Task: estimate the HSE06 on r2SCAN geometries result for Ge (Fd-3m) with Zn on 3.12% of the Ge sites (1.4×10²¹ cm⁻³) (periodic array of neutral dopants, at the undoped r2SCAN lattice, no spin-orbit coupling, conduction band edge taken at L) (remark: not checked against measurements).
Answer: spectral weight kept by the unfolded band (at the Fermi surface) 66 %, share of the band on Zn (at the Fermi surface) 4.2 % and share of the band on the replaced atom before doping (at the Fermi surface) 3.1 %

Q: What does r²SCAN give for α-Ga₂O₃ (R-3c) with Zr/(Zr+Ga) = 6.25% (2.6×10²¹ cm⁻³) (neutral dopants in a periodic supercell, undoped r2SCAN lattice parameters, without SOC) (remark: not checked against measurements)?
A: The spectral weight kept by the unfolded band (at the Fermi surface) is 58 %, the share of the band on Zr (at the Fermi surface) is 23 % and the share of the band on the replaced atom before doping (at the Fermi surface) is 3.2 %.